Compound  Space group  System  Functional  Remark  Result
Ni3Si  Pm-3m, no. 221  migration of the Nb interstitial  optB86b-vdW on r2SCAN geometries  not checked against measurements; a lower, disordered structure isn't counted  3D migration barrier 1.81 eV; dissolution energy of Nb at the rate-limiting saddle point (reference: bulk niobium) 5.60 eV
amorphous Ta40W35Si25 with one added Ge atom  -  relaxed from the largest voids, site-averaged  DFT-r2SCAN  this method missed its lab check; a learned potential made the glass; the glass settled further at some sites; single hops understate the barrier to diffusion  lowest single-hop migration barrier 1.46 eV
interstitial oxygen near the interface between amorphous HfO2 and monolayer WS2  -  0.3 Å into the monolayer WS2 from interface 1, bonded to 3 Hf at charge +1, bonded to 3 Hf at charge -2  HSE06+D3(BJ)  one site in one model; a metastable level; its depth differs with its charge; this method missed its lab check; includes rebonding  frozen-geometry -1 → -2 transition level above the valence-band top of monolayer WS2 1.82 eV; energy gained by relaxing the defect in charge state -2 from the geometry of charge state -1 1.59 eV; mass-weighted displacement ΔQ between charge states -1 and -2 8.5 amu^½ Å
elementary step Ti(CH2)(CH3)* → Ti(CH3)* + CH2* on Ti5Si3(0001) with mixed Si/Ti termination  -  -  harmonic transition-state theory on RPBE//rev-vdW-DF2  the program warned about an electronic state  log10 of the forward rate constant in s⁻¹ at 200 °C 11.7; log10 of the forward rate constant in s⁻¹ at 300 °C 11.9; log10 of the forward rate constant in s⁻¹ at 400 °C 12.0; log10 of the backward rate constant in site⁻¹ s⁻¹ at 300 °C and unit coverages 9.8
perovskite (SrTiO3)_8 containing 1 Sr-site Ca and 1 Ti-site Hf  -  one quasi-random structure, cell and atomic positions fully optimized  DFT-PBEsol  not checked against measurements; the perovskite cell's tilts and polarity may come from its cation order  ΔE vs. 0.875 SrTiO3 (perovskite) + 0.125 CaHfO3 (perovskite) 63.8 meV per formula unit
gaseous NiCl2(tmeda)⁻  -  doublet, rearranged, anion of: dichloro(tetramethylethylenediamine)nickel  ωB97X-D3(BJ)  -  net Hirshfeld charge on the Ni atom -0.05 e; lowest Hirshfeld partial charge on any Cl atom -0.48 e; most positive stockholder (Hirshfeld) charge of any Cl atom -0.45 e; Hirshfeld N_α − N_β for the Ni atom 0.94; spin population (Hirshfeld) of each chlorine atom 0.02
Al(CH3)3Cl on the θ-CuAl2(101) surface terminated by Al and Cu  -  -  r2SCAN+rVV10//rev-vdW-DF2  the same calculation in rev-vdW-DF2 missed its lab check  reaction energy to form it from solid aluminum and gaseous CH4, HCl and H2 -0.14 eV
amorphous In-Ga-Zn oxide (In:Ga:Zn = 3:1:2)  -  O atom (bonded to 3 In and 1 Zn; 2.42 Å from the defect) at an O vacancy (charge +2; the missing O was bonded to 2 In and 1 Zn; nearest metals Zn at 2.2 Å, In at 2.6 Å, In at 2.6 Å, Zn at 2.9 Å and In at 3.1 Å)  LAK on r2SCAN geometries  such values missed their lab check; a learned potential made the glass  nuclear quadrupole coupling constant C_Q of ¹⁷O -1.18 MHz